Calculated properties

Compound  Symmetry  System  Functional  Remark  Ionization energy [eV]
In2GaAs3  Cmc21  (100) surface, 12.3 Å film  r2SCAN+D3(BJ)  -  5.15
K3LaBr6  R-3  (11-20) surface, 8.2 Å film  rev-vdW-DF2  -  6.25
Zn2GaNO2(100) slab  Cmc21, no. 36  thickness t = 14.4 Å  r2SCAN  -  5.75
Sb2SSeTe  -  neutral Se vacancy defect in a sheet, 20-atom host supercell  HSEsol  -  5.05
InAl2As3  Cmc21  (110) surface, 12.3 Å film  r2SCAN  -  5.48
Bi2Sb2Ga2Te9  C2/m, no. 12  nanosheet, 1 monolayer  SG4  -  4.77
Cd2HgSe2Te(11-20) slab  P3m1, no. 156  thickness t = 6.6 Å  r2SCAN  -  5.55
Mo2SeS3  -  nanosheet  PBEsol  doubtful  5.97
BaAlSnH  -  (11-20) surface slab, around 11 Å in thickness, indices relative to the ordered structure's axes, outermost H exchanged for Cl  r2SCAN  -  4.22
BiSBr  P21/m, no. 11  nanosheet, 1 monolayer  r2SCAN+D3(BJ)  -  6.78
K2PtSb2(100) slab  Cmcm, no. 63  thickness t = 13.8 Å  mBEEF  -  3.07
Al2Si2O7  -  (010) surface slab, around 12 Å in thickness, indices relative to the ordered structure's axes, outermost Al exchanged for Ga  HSE06  -  8.57